compound; space group; case; theory; remark; carbon-13 contact hyperfine coupling [MHz]; anisotropic ¹³C HFC A_aniso (A∥ = A_iso + 2A_aniso) [MHz]
C; Fd-3m; Pd on C's site, charge -2, spin 1, about C3v symmetry, nucleus: C with 4 C at 1.52 to 1.55 Å, 3.93 Å from the atom with the most spin, mean of 6 alike; r2SCAN on HSE06 geometries; in a test radical the isotropic part was over 25% off the all-electron value; 22.8; 1.58